Relaxed structures from a DFT study of randomly placed Zn atoms on W sites in W (Im-3m); 12.0 per 100 lattice sites

They can include metastable forms, forms that only their symmetry keeps from distorting, and reference structures, such as a clean host or a free molecule. Many lattices were held, and may come from another functional. Learned potentials proposed many of the starting structures, and made any amorphous part.

A periodic cell (176 W and 24 Zn atoms), relaxed in PBEsol with the lattice free:
200
Lattice="-3.1218 -6.2556 -12.5402 3.1259 -12.5095 6.2682 -14.0736 -1.562 4.7081" pbc="T T T"
W -4.687 -7.809 -11.014
W -6.247 -9.378 -9.397
W -3.125 -9.391 -9.405
W -6.26 -6.248 -9.406
W -3.145 -6.25 -9.376
W -1.58 -10.939 -7.863
W -7.797 -7.801 -7.852
Zn -1.509 -14.064 -7.809
W -4.685 -10.976 -7.829
W -7.784 -10.943 -7.822
W -14.069 -7.84 -7.828
W -10.967 -7.826 -7.845
W -4.648 -7.836 -7.848
W -4.691 -4.694 -7.838
W 0.002 -18.753 -6.257
W -3.114 -15.625 -6.268
W -9.416 -12.516 -6.305
W -6.271 -12.493 -6.264
W -3.128 -12.508 -6.256
W -12.461 -9.436 -6.262
Zn -9.392 -9.411 -6.289
W -6.29 -9.375 -6.265
W -3.138 -9.384 -6.258
W -12.546 -6.283 -6.274
W -9.395 -6.297 -6.271
W -6.252 -6.253 -6.267
W -6.312 -15.647 -6.244
Zn -12.515 -12.505 -6.225
W -15.629 -9.344 -6.229
W -3.116 -6.224 -6.214
W -1.583 -14.084 -4.752
W -7.853 -17.198 -4.712
W -4.687 -17.197 -4.703
W -1.521 -17.198 -4.703
W -14.055 -14.089 -4.672
W -10.91 -14.074 -4.683
W -7.818 -14.065 -4.684
W -4.698 -14.072 -4.731
W -10.936 -10.952 -4.665
W -7.802 -10.961 -4.681
W -4.679 -10.95 -4.697
W -1.57 -10.979 -4.73
W -14.074 -10.927 -4.679
W -1.527 -7.883 -4.722
W -14.041 -7.826 -4.675
W -10.952 -7.824 -4.694
W -7.816 -7.815 -4.684
W -4.693 -7.827 -4.72
W -7.803 -4.707 -4.712
W -4.692 -4.687 -4.71
W -1.544 -4.689 -4.731
W -6.276 -18.778 -3.151
W -9.425 -18.743 -3.162
W -12.467 -15.716 -3.15
W -12.494 -12.534 -3.202
W -9.382 -9.383 -3.16
W -15.653 -6.259 -3.187
Zn -9.39 -15.637 -3.072
W -6.302 -15.644 -3.118
W -3.139 -15.633 -3.139
W -0.019 -15.572 -3.117
W -9.372 -12.545 -3.136
W -6.239 -12.515 -3.128
W -3.095 -12.499 -3.118
Zn 0.027 -12.518 -3.148
W 0.003 -9.458 -3.123
Zn -15.617 -9.35 -3.08
W -12.517 -9.407 -3.111
W -6.247 -9.376 -3.122
W -3.113 -9.347 -3.135
W -12.509 -6.264 -3.129
Zn -3.079 -6.273 -3.145
W -9.364 -6.227 -3.119
W -6.213 -6.24 -3.117
W -3.148 -3.179 -3.137
W -6.287 -3.098 -3.13
W -7.815 -17.229 -1.556
W -4.697 -17.194 -1.573
Zn -14.039 -14.1 -1.613
W -4.691 -14.073 -1.581
W -1.577 -14.075 -1.564
W -14.075 -11.029 -1.576
W -10.947 -10.945 -1.559
W -7.816 -10.937 -1.554
W -4.679 -10.949 -1.565
W -1.568 -10.94 -1.58
Zn -14.092 -7.84 -1.583
W -10.955 -7.815 -1.575
W -7.825 -7.809 -1.559
W -4.684 -7.825 -1.567
W -1.473 -7.839 -1.558
W -14.073 -4.706 -1.564
W -10.961 -4.704 -1.552
W -7.805 -4.708 -1.557
W -4.692 -4.681 -1.562
W -1.518 -4.642 -1.569
Zn -1.585 -1.556 -1.571
W -14.061 -17.189 -1.537
W -10.943 -17.227 -1.527
W -11.001 -14.06 -1.544
W -7.805 -14.059 -1.544
Zn -12.593 -9.379 -0.057
W -12.491 -15.696 -0.004
W -9.378 -15.642 -0.036
W -6.249 -15.647 0.037
W -3.124 -15.633 -0.001
W 0.007 -15.586 0.002
W -12.479 -12.459 -0.012
W -9.378 -12.505 0.005
W -6.236 -12.501 0.015
W -3.099 -12.493 0.04
Zn 0.031 -12.493 0.018
W -9.402 -9.381 -0.015
W -6.256 -9.378 0.014
W 0.019 -9.446 0.019
W -3.111 -9.34 -0.011
W -12.508 -6.27 0.009
W -6.217 -6.26 0.041
Zn -3.087 -6.257 0.02
W -0.044 -6.264 0.011
W -9.372 -6.245 0.047
W -3.128 -3.173 0.015
W -9.383 -3.09 -0.038
W -6.258 -3.128 0.006
W 0.021 -3.141 0.01
Zn -12.516 -18.778 0.053
W -4.697 -14.071 1.544
W -11.008 -7.851 1.529
W -7.819 -4.672 1.55
W -10.934 -17.19 1.584
W -7.825 -17.215 1.555
W -10.997 -14.078 1.57
W -7.846 -14.052 1.559
W -1.558 -14.087 1.568
W 1.573 -14.084 1.613
W -10.924 -10.947 1.58
W -7.815 -10.935 1.576
W -4.701 -10.934 1.566
W -1.563 -10.917 1.559
W -14.131 -7.811 1.552
W -7.819 -7.836 1.557
W -4.675 -7.85 1.569
W -1.527 -7.824 1.62
W -14.066 -4.699 1.57
W -10.98 -4.679 1.555
W -4.689 -4.657 1.559
W -1.526 -4.667 1.593
W -7.818 -1.573 1.594
W -4.695 -1.553 1.569
W -12.477 -15.642 3.146
W -9.348 -15.624 3.124
Zn -6.262 -15.627 3.142
W -12.469 -12.475 3.122
W -9.382 -12.487 3.133
W -0.062 -12.5 3.094
W -3.14 -9.438 3.121
W 0.004 -9.393 3.147
W -9.4 -9.314 3.116
W -12.471 -6.277 3.144
Zn -9.466 -6.272 3.065
Zn -6.204 -6.254 3.118
W 0.005 -6.258 3.146
W -3.171 -6.241 3.08
W -9.403 -3.155 3.122
W -12.554 -3.097 3.144
W -6.224 -12.52 3.172
Zn -3.113 -12.509 3.155
Zn -12.51 -9.41 3.185
W -6.266 -9.336 3.19
W -6.26 -3.174 3.177
W -7.867 -7.746 4.649
W -10.982 -14.058 4.709
W -7.873 -14.066 4.694
W -4.656 -14.096 4.724
W -1.5 -14.073 4.723
Zn -10.921 -10.908 4.725
W -7.882 -10.915 4.67
W -4.693 -10.92 4.694
W -1.538 -10.893 4.718
W 1.613 -10.932 4.701
W -10.975 -7.831 4.745
W -4.609 -7.803 4.712
Zn -1.622 -7.824 4.693
W -10.952 -4.676 4.71
W -7.868 -4.744 4.658
Zn -6.27 -12.538 6.235
W -3.172 -12.514 6.241
Zn -6.269 -9.309 6.188
W -9.387 -15.632 6.263
W -12.471 -12.477 6.303
W -9.311 -12.505 6.322
W -0.026 -12.501 6.274
W -12.508 -9.359 6.293
W -9.324 -9.309 6.264
W -12.455 -6.238 6.278
W -10.966 -14.076 7.808
W -10.935 -10.915 7.789
W -7.777 -10.895 7.796
W -7.817 -14.102 7.851
Zn -9.378 -12.481 9.36

A periodic cell (176 W and 24 Zn atoms), relaxed in PBEsol with the lattice free:
200
Lattice="0.0012 -6.2596 -12.5214 -12.5302 -6.2584 3.1311 -6.2617 12.513 -6.2569" pbc="T T T"
Zn -7.837 4.674 -17.208
W -15.649 0.036 -15.655
W -12.56 3.133 -15.661
W -12.524 0.004 -15.641
W -9.411 3.109 -15.604
W -6.219 3.097 -15.642
W -6.268 6.257 -15.611
W -7.828 4.679 -14.155
W -17.268 -1.551 -14.096
W -14.085 -1.562 -14.098
W -10.957 -1.586 -14.115
W -7.838 -1.569 -14.068
W -4.691 -1.558 -14.063
W -7.818 1.544 -14.087
W -17.232 1.556 -14.074
W -14.082 1.557 -14.065
W -10.963 1.556 -14.088
W -4.705 1.56 -14.076
W -10.974 4.734 -14.086
W -4.701 4.698 -14.088
W -15.65 3.131 -12.553
Zn -6.25 -6.266 -12.505
W -15.651 -6.234 -12.523
W -6.267 -3.174 -12.518
Zn -15.646 -3.124 -12.513
W -12.556 -3.136 -12.52
W -9.406 -3.136 -12.476
W -3.128 -3.134 -12.522
W -15.652 -0.036 -12.522
W -12.524 -0.002 -12.517
W -9.395 0.016 -12.517
W -6.265 -0.018 -12.511
W -3.142 -0.023 -12.531
W -12.5 3.136 -12.531
Zn -9.392 3.147 -12.516
W -6.311 3.154 -12.51
W -9.342 6.191 -12.507
Zn -6.285 6.25 -12.526
W -6.25 9.344 -12.509
W -10.968 -7.814 -10.979
W -10.96 -4.702 -10.967
W -1.567 -4.708 -10.957
W -10.965 -1.56 -10.976
W -17.232 1.569 -10.96
W -4.651 1.554 -10.96
W -4.652 -7.866 -10.947
W -14.099 -7.834 -10.94
W -7.821 -7.829 -10.943
W -14.082 -4.718 -10.906
W -7.833 -4.681 -10.929
W -4.66 -4.682 -10.904
W -7.824 -1.581 -10.93
W -4.688 -1.561 -10.928
W -1.572 -1.553 -10.923
W -14.076 -1.549 -10.906
W -7.802 1.54 -10.942
W -14.099 1.572 -10.946
W -10.978 1.551 -10.94
W -14.111 4.698 -10.91
W -10.984 4.699 -10.906
W -7.816 4.689 -10.926
W -4.646 4.667 -10.943
W -7.838 7.832 -10.946
W -15.695 -3.132 -9.457
W -12.497 -9.384 -9.391
Zn -9.395 -9.385 -9.375
W -12.515 -6.288 -9.407
W -9.403 -6.261 -9.383
W -6.28 -6.254 -9.444
W -3.14 -6.258 -9.399
W -12.465 -3.138 -9.412
Zn -9.439 -3.132 -9.36
W -3.161 -3.128 -9.396
W -15.709 0.018 -9.403
W -12.528 0.022 -9.394
W -9.415 -0.04 -9.386
W -6.294 -0.012 -9.377
W -3.177 -0.009 -9.381
W -15.669 3.136 -9.402
W -12.536 3.134 -9.412
W -9.388 3.112 -9.436
W -6.264 3.112 -9.376
W -3.15 3.119 -9.376
W -12.521 6.332 -9.417
W -9.377 6.269 -9.381
W -6.257 6.253 -9.418
W -6.283 9.388 -9.387
Zn -6.181 -3.115 -9.3
W -10.98 -7.814 -7.809
W -7.821 -7.81 -7.801
Zn -14.105 -4.707 -7.835
W -11.02 -4.71 -7.812
W -7.81 -4.704 -7.839
Zn -4.687 -4.729 -7.818
W -1.62 -4.632 -7.831
Zn -14.105 -1.561 -7.846
W -7.85 -1.566 -7.818
Zn -1.547 -1.564 -7.815
W -11.015 -1.536 -7.811
Zn -4.764 -1.526 -7.771
W -7.826 1.54 -7.808
W -17.219 1.576 -7.812
W -14.096 1.579 -7.823
W -10.961 1.604 -7.819
W -4.689 1.557 -7.839
W -17.176 4.702 -7.819
Zn -14.108 4.719 -7.824
Zn -10.948 4.709 -7.848
W -7.848 4.671 -7.826
W -4.704 4.688 -7.825
W -10.951 7.779 -7.815
W -7.828 7.815 -7.83
W -12.528 -9.403 -6.271
W -12.512 -6.262 -6.254
W -6.272 -6.253 -6.283
W -9.383 -6.249 -6.261
W -12.531 -3.127 -6.255
W -9.4 -3.131 -6.306
W -3.155 -3.123 -6.265
W -15.663 0.011 -6.251
W -9.366 -0.002 -6.252
W -12.519 3.142 -6.257
W -9.37 3.126 -6.27
W -3.117 3.136 -6.259
Zn -9.437 6.196 -6.256
W -6.294 6.243 -6.27
W -9.409 9.339 -6.264
W -6.257 9.372 -6.261
W -6.294 -3.166 -6.242
Zn -6.293 -0.061 -6.233
W -12.499 0.019 -6.249
W -3.152 0.029 -6.249
W -15.68 3.148 -6.235
W -6.243 3.092 -6.227
W -15.662 6.333 -6.242
W -12.511 6.304 -6.249
W -4.695 -4.71 -4.752
W -10.998 -7.816 -4.689
W -14.091 -4.727 -4.731
W -10.966 -4.667 -4.705
W -7.832 -4.682 -4.728
W -14.093 -1.574 -4.73
W -4.66 -1.583 -4.734
W -1.554 -1.554 -4.725
W -10.955 -1.535 -4.69
W -7.868 1.55 -4.713
W -4.684 1.53 -4.726
W -17.219 1.567 -4.689
W -14.094 1.564 -4.699
W -10.969 1.615 -4.687
W -1.576 1.571 -4.708
W -17.215 4.689 -4.695
W -14.057 4.687 -4.73
Zn -10.947 4.686 -4.673
W -7.854 4.696 -4.703
W -4.68 4.697 -4.709
W -14.062 7.81 -4.691
W -10.973 7.793 -4.706
W -7.836 7.843 -4.681
W -4.705 7.807 -4.699
Zn -7.804 -1.623 -4.646
W -12.521 -6.246 -3.109
W -9.406 -6.198 -3.143
W -12.506 -3.138 -3.133
Zn -9.411 -3.112 -3.142
Zn -6.233 -3.13 -3.139
W -3.18 -3.128 -3.14
W -15.665 0.004 -3.131
W -12.512 -0.01 -3.14
W -9.375 -0.008 -3.144
W -6.252 0.015 -3.086
W -3.13 -0.006 -3.134
W -15.652 3.141 -3.087
W -12.523 3.117 -3.115
W -9.337 3.118 -3.104
Zn -6.26 3.118 -3.146
W -3.161 3.138 -3.134
W -6.254 6.204 -3.125
W -9.388 6.265 -3.137
W -11.003 -4.694 -1.573
W -7.818 -4.721 -1.567
W -14.059 -1.567 -1.573
Zn -10.888 -1.627 -1.566
W -7.858 -1.552 -1.602
W -4.681 -1.577 -1.576
W -1.563 -1.563 -1.551
W -10.958 1.53 -1.56
W -14.081 1.55 -1.558
W -7.847 1.565 -1.551
W -4.676 1.56 -1.563
W -1.571 1.562 -1.565
W -12.527 -6.252 0
W -12.528 -3.138 0.004
Zn -9.387 -3.135 -0.009
W -6.294 -3.073 -0.047
W -12.505 -0.014 -0.004
W -9.328 -0.027 -0.003
W -3.187 -0.002 -0.004
W -10.979 -4.701 1.574
W -12.533 -6.247 3.121

A periodic cell (176 W and 24 Zn atoms), relaxed in PBEsol with the lattice free:
200
Lattice="-0.0038 12.5172 6.2558 -0.0007 6.2656 -12.5256 -15.6509 0.0042 0.0012" pbc="T T T"
Zn -12.538 6.291 -12.467
Zn -14.078 7.827 -10.975
W -1.544 7.829 -10.951
Zn -7.765 7.896 -10.95
W -10.921 7.837 -10.899
W -4.689 7.825 -10.934
W -12.518 6.23 -9.418
W -15.65 6.269 -9.404
W -9.374 6.268 -9.399
W -6.254 6.281 -9.396
W -3.131 6.261 -9.393
W -12.534 9.426 -9.409
W -3.142 9.384 -9.407
W -0.017 9.409 -9.381
W -9.365 9.461 -9.405
W -12.482 12.534 -9.36
Zn -9.381 12.53 -9.36
Zn -6.26 9.419 -9.336
W -14.051 7.835 -7.871
W -4.739 14.028 -7.86
W -14.066 4.711 -7.837
W -10.951 4.702 -7.824
W -7.824 4.696 -7.829
W -4.699 4.703 -7.833
W -1.579 4.715 -7.842
Zn -10.962 7.843 -7.849
W -7.876 7.824 -7.835
W -4.701 7.835 -7.813
W -1.552 7.841 -7.802
W -10.956 10.926 -7.819
W -14.107 10.962 -7.828
W -7.806 10.989 -7.775
Zn -4.695 10.974 -7.842
W -1.613 10.998 -7.833
W -14.1 14.092 -7.816
W -10.955 14.128 -7.8
Zn -7.826 14.076 -7.846
Zn -1.598 14.131 -7.85
W -6.257 3.135 -6.257
W -3.141 6.248 -6.252
W 0 6.227 -6.275
W -12.533 6.264 -6.264
W -6.256 6.269 -6.265
W -15.65 9.398 -6.271
W -12.536 9.439 -6.254
W -9.379 9.399 -6.251
W -6.259 9.39 -6.277
W -3.144 9.382 -6.268
W -15.64 12.523 -6.296
W -9.414 12.492 -6.304
W -6.278 12.511 -6.259
Zn -3.146 15.616 -6.33
W -12.515 15.68 -6.3
W -9.386 15.675 -6.279
W -0.037 15.686 -6.288
W -3.143 18.763 -6.257
W -12.577 3.149 -6.247
W -9.384 3.134 -6.246
W -9.382 6.253 -6.25
W -3.126 12.549 -6.223
Zn -12.52 12.58 -6.235
W -6.24 15.672 -6.248
W -14.072 4.71 -4.682
W -10.951 4.695 -4.691
W -7.819 4.709 -4.695
W -4.692 4.667 -4.696
W -1.561 4.716 -4.704
W -14.124 7.847 -4.713
W -10.967 7.84 -4.738
W -7.829 7.833 -4.697
W -4.69 7.834 -4.69
Zn -1.594 7.814 -4.674
W -1.57 10.917 -4.702
W -14.092 11 -4.691
W -10.951 10.986 -4.694
W -7.822 10.965 -4.68
W -4.696 10.961 -4.744
Zn -14.121 14.105 -4.733
Zn -10.939 14.071 -4.735
W -7.863 14.109 -4.74
W -4.701 14.088 -4.702
W -1.52 14.067 -4.714
W -14.111 17.178 -4.687
W -10.957 17.178 -4.687
W -4.71 17.217 -4.709
W -1.585 17.211 -4.726
W -7.835 17.251 -4.699
W -0.004 3.108 -3.169
W -6.251 6.246 -3.155
W -12.537 12.507 -3.155
W -12.53 15.638 -3.167
W -3.143 15.653 -3.173
W -12.523 3.128 -3.13
W -9.397 3.133 -3.126
W -6.276 3.119 -3.075
W -3.126 3.163 -3.133
W -0.012 6.244 -3.128
W -12.529 6.263 -3.129
W -9.39 6.261 -3.117
Zn -3.131 6.305 -3.138
W -15.641 9.394 -3.119
W -12.521 9.385 -3.13
W -9.399 9.386 -3.133
W -6.261 9.395 -3.142
W -3.12 9.438 -3.113
W -9.37 12.506 -3.146
W -6.253 12.527 -3.132
W -3.137 12.532 -3.13
W -0.024 12.52 -3.139
W -9.386 15.662 -3.128
W -6.266 15.653 -3.136
W -0.022 15.668 -3.09
W -7.829 1.521 -1.557
W -10.956 1.571 -1.556
W -4.649 1.565 -1.571
W -1.565 1.562 -1.56
W -14.091 4.7 -1.557
W -10.955 4.695 -1.561
W -7.834 4.696 -1.571
W -4.695 4.718 -1.574
W -1.575 4.7 -1.571
W -14.081 7.83 -1.57
W -10.95 7.839 -1.574
W -7.795 7.827 -1.559
Zn -4.65 7.826 -1.59
W -1.529 7.826 -1.587
W -14.081 10.966 -1.575
W -10.962 10.999 -1.563
W -7.836 10.957 -1.565
W -4.715 10.954 -1.59
W -1.568 10.959 -1.577
W -14.046 14.086 -1.616
W -7.868 14.085 -1.584
W -1.577 14.078 -1.589
W -14.102 1.575 -1.543
Zn -10.968 14.092 -1.544
W -4.712 14.091 -1.545
W -9.42 0.007 -0.002
W -6.253 0.016 -0.004
W -12.502 3.114 -0.019
W -9.357 3.143 -0.005
Zn -6.26 3.106 -0.022
W -3.179 3.123 -0.011
W -0.023 3.137 -0.012
W -6.236 6.235 -0.024
W -15.649 6.271 -0.005
W -12.516 6.256 0.014
W -9.388 6.257 0.042
W -3.117 6.264 -0.024
W -12.537 9.395 -0.002
W -9.392 9.385 -0.01
W -6.248 9.386 0
Zn -3.15 9.359 -0.044
W -0.028 9.406 0.029
W -12.543 12.507 0.021
W -9.388 12.509 0.022
W -6.281 12.52 0.002
W -3.134 12.484 -0.018
W -0.011 12.553 -0.005
Zn -15.648 15.645 -0.018
W -3.087 15.644 -0.032
W -4.708 7.829 1.539
W -10.959 14.078 1.531
W -14.1 4.662 1.566
W -10.964 4.683 1.571
W -7.823 4.691 1.558
W -4.702 4.706 1.585
W -1.574 4.687 1.563
W -14.088 7.807 1.574
W -10.953 7.831 1.575
W -7.814 7.825 1.579
W -1.574 7.791 1.568
W -14.079 10.967 1.566
W -10.954 10.954 1.572
W -7.803 10.954 1.572
W -4.69 10.96 1.567
W -1.561 10.958 1.557
W -14.093 14.077 1.57
W -7.82 14.104 1.556
Zn -4.706 14.074 1.577
W -1.61 14.082 1.567
W -3.123 9.407 3.038
W -6.277 6.241 3.081
W -15.628 6.277 3.116
W -3.133 6.256 3.101
W -12.567 9.402 3.119
W -9.409 9.381 3.119
W -6.262 9.385 3.103
W -9.357 12.512 3.139
Zn -6.207 12.526 3.136
W -3.125 12.53 3.132
W -0.003 12.484 3.125
Zn -0.036 9.364 3.157
W -12.512 12.519 3.167
W -7.81 10.893 4.709
Zn -4.687 10.93 4.675
W -14.105 10.954 4.717
W -10.957 10.957 4.697
W -1.605 10.974 4.683
W -0.005 12.513 6.239
